Calculated properties

r2SCAN meta-GGA run on In2MgSc3 (P4/mmm) finished: calculated density = 4.796 g/cm³, average nearest-neighbor distance = 3.067 angstrom, a-axis lattice constant = 3.557 angstrom, unit cell dimension c = 10.64 angstrom, ⟨d⟩ from the Mg site to its 8 NNs = 3.064 angstrom
r²SCAN0+SOC run on Tl3NaBr4 (Cmmm), uniaxial [010] strain of +1% finished: theoretical smallest direct gap = 3.325 eV
DFT (PBEsol) run on Na2TeO4 (I4/mmm) finished: theoretical energy band gap = 1.20 eV
DFT (PBEsol) run on ordered ZnS0.25Se0.25Te0.5 (P-42m) finished: effective mass of electrons = 0.10 mₑ
r2SCAN meta-GGA run on ZrNi2In (Fm-3m), on the lattice of TiNi2In (remark: without LO-TO splitting) finished: highest phonon wavenumber at q = 0 (without LO–TO splitting) = 242 cm^-1
HSE06 hybrid DFT run on ordered ZnS0.5Se0.5 (P-4m2) finished: lowest ω_opt(Γ) (< 0 if imaginary) = 64.41 cm^-1
DD-r²SCANH run on ZrSnPtS6 (P3m1) finished: theoretical energy band gap = 1.40 eV
PET-OMat-S (machine-learned potential) run on ordered In0.75Ga0.25As0.75Sb0.25 (Pm), uniaxial [001] strain of -0.75% finished: lowest ω_opt(Γ) (< 0 if imaginary) = 32.74 cm^-1
PET-OMat-S (machine-learned potential) run on β-Si3N4 (P63/m), uniaxial [0001] strain of +2% finished: elastic strain energy = 5.993 meV per atom, uniaxial stress (tension positive) = 8.907 GPa
MACE-MPA-0 (machine-learned potential) run on CdLiNaO2 (C2/m), +2.25% (001) biaxial strain, out-of-plane dimension fixed finished: lowest ω_opt(Γ) (< 0 if imaginary) = 55.40 cm^-1
r2SCAN meta-GGA run on AlWNbTi (P4mm) finished: calculated density = 8.864 g/cm³, average nearest-neighbor distance = 2.756 angstrom, a-axis lattice constant = 3.276 angstrom, unit cell dimension c = 6.138 angstrom, ⟨d⟩ from the Nb site to its 14 NNs = 2.970 angstrom
DFT (PBEsol) run on M'-type TaYO4, shear strain of +1.5% between the [010] and [100] directions (remark: without LO-TO splitting) finished: highest phonon wavenumber at q = 0 (without LO–TO splitting) = 801 cm^-1; vs experimental value: unstrained TaYO4 (M' (modified monoclinic), P2/c): highest zone-centre phonon = 818 cm⁻¹ (powder, Raman-active modes only, Raman spectroscopy)